DFT results

ReTiPb<sub>2</sub>O<sub>6</sub> (C2/m) | HSE06 | calculated bandgap energy: 1.0 eV
CuAu-ordered copper gallium diselenide | r2SCAN | net spin moment: 0.0 Bohr magnetons per atom
AgCo2O4 (C2/m) | r²SCAN+U | E<sub>f</sub>: -0.8 eV/atom
SnZn<sub>3</sub>Ti<sub>2</sub> (P-62m) | r2SCAN | E<sub>f</sub>: -0.2 eV/atom
FePd2Pt (P4/mmm) | r2SCAN | modulus of rigidity: 75 GPa | Young's modulus of elasticity: 200 GPa
NiCu<sub>3</sub>Li<sub>4</sub>O<sub>7</sub>F (R3m) | r²SCAN+U | modulus of rigidity: 28 GPa | Young's modulus of elasticity: 79 GPa
YCa<sub>2</sub>P (Pmmn) | r2SCAN | mean atomic volume: 34 Å3/atom
BiGeSe<sub>4</sub> (Pbcn) | r²SCAN+rVV10 | calculated bandgap energy: 1.5 eV